DFT results

formula  space group  system  method  remark  result
amorphous Ru80P20  -  melt-quenched  r2SCAN on PBEsol geometries  a learned potential made the glass  density of states at the Fermi level 0.83 states/(eV atom)
Ta2N  P-3m1  randomly placed C atoms on N sites, 12.1 per 100 lattice sites, or 36% of the N sites  r2SCAN on PBEsol geometries  -  density of states at the Fermi level 0.36 states/(eV atom)
AlNi  Pm-3m, no. 221  freestanding 0.65-nm-diameter nanowire oriented along the [111] direction, wire stoichiometry Al7Ni7, 14 atoms in the 1D unit cell  PBEsol on rescaled r2SCAN geometries  -  density of states at the Fermi level 0.536 states/(eV atom)
MoSi2  I4/mmm  free-standing 0.78 nm thick (001) film, 6 atomic layers, both faces Si-terminated and cut 1.29 Å above the next Mo layer, with 9.7 F atoms/nm² adsorbed in an ordered layer on the top face  PBEsol on rescaled r2SCAN geometries  -  density of states at the Fermi level (per atom of the conductor) 0.561 states/(eV atom)